Computed values

We ran rVV10 on orthorhombic InGaS2Se [No. 36] and found that its lowest q = 0 optical phonon frequency ν_opt (minus sign if imaginary) is 36.41 cm^-1. We ran PBEsol on W2Co3Pt4 [C2/m] and found that its bulk modulus is 290 GPa. We ran optB86b-vdW on a Ga atom occupying a Hg lattice site (site 2 of 2) in monoclinic ordered Cd0.2Hg0.8Te [No. 8] (substituted fraction x = 1/12) and found that its theoretical ε(lowest unoccupied) − ε(highest occupied) is 0.000 eV. When a neutral In vacancy in InNiGe [F-43m] (24-atom cell, from the pure elements) is calculated with r²SCAN+rVV10 (remark: doubtful), the defect formation enthalpy ΔH_f is 2.0 eV. When the (110) surface plane of tetragonal Ti4VPd3 [No. 123] (4.1 Å thin film) is calculated with r2SCAN, the E_vac − E_F is 4.0 eV. When a freestanding sheet of ordered PtS0.75Se1.25 is calculated with GAM (remark: doubtful), the electron affinity (EA) is 4.4 eV. We ran PBEsol+D3(BJ) on the (110) surface plane of monoclinic Hg2InSe [No. 12] (7.8 Å thin film) and found that its ionization potential (IP) is 4.7 eV. When a neutral vacant Y site in cubic CaYAgAl [No. 216] (32-atom host supercell, chemical potentials taken from the elemental phases) is calculated with r²SCAN+SOC (remark: doubtful: it includes the strain energy of another functional's geometry), the defect formation enthalpy ΔH_f is 2.6 eV.